Task: estimate the r2SCAN+rVV10 result for trigonal C₄MgOSi₄ (P3m1, No. 156).
Answer: energy of formation -0.84 eV/atom

Task: estimate the r2SCAN result for monoclinic lanthanum chloride molybdate (P2₁/c, No. 14).
Answer: energy of formation -2.78 eV/atom

Q: What does r2SCAN+rVV10 give for Zn2AsBr (I-42d)?
A: The energy of formation is -0.49 eV/atom.

Task: estimate the r2SCAN+rVV10 result for Sr3As8Te3 (C2/m).
Answer: energy of formation -0.82 eV/atom

Task: estimate the r2SCAN+rVV10 result for LaB2C2 (P4/mbm).
Answer: energy of formation -0.54 eV/atom

Q: What does r2SCAN give for TaPd12Tl3 (P4/mmm)?
A: The energy of formation is -0.33 eV/atom.

Q: What does r2SCAN+rVV10 give for wurtzite-derived cadmium germanium nitride?
A: The energy of formation is -0.15 eV/atom.

Task: estimate the r2SCAN result for hexagonal Hf₂N₉Ta₆ (P-6m2, No. 187).
Answer: energy of formation -1.21 eV/atom